| compound | symmetry | theory | remark | enthalpy of mixing ΔH_mix from the C2221 end members GeBi₃O₇ and SiBi₃O₇ [meV atom⁻¹] |
|---|---|---|---|---|
| monoclinic Bi6 Ge1 O14 Si1 | C2 | SevenNet-l3i5 (machine-learned potential) | doubtful: the cell and its end members may not have kept one structure | -1.534 |